Simulation summary

[PBE] Ni3Si in Pm-3m, +0.8% uniaxial strain along [111]: V/N = 10.8 Å³ per atom
[PBE] ZnSiN2 in P3m1, -1% biaxial strain in the (10-10) plane: V/N = 10.6 Å³ per atom